Calculated properties

AuAgIn4 in P4/mmm was studied in HSE06 hybrid DFT, where its lowest optical-branch frequency at the BZ center (negative for an imaginary mode) equals 53.35 cm-1.
monoclinic Sr<sub>5</sub>S<sub>4</sub>Se in C2/m was studied in PET-OMat-S (machine-learned potential) (remark: without LO-TO splitting), where its highest-frequency Γ mode without LO–TO splitting equals 230 cm-1.
Ga2Al2As3P in Cmm2 was studied in HSE06 hybrid DFT, where its computed VBM–CBM gap equals 2.01 eV.
orthorhombic Li<sub>2</sub>Ga in Cmcm was studied in HSE06 hybrid DFT, where its lowest optical-branch frequency at the BZ center (negative for an imaginary mode) equals 79.27 cm-1.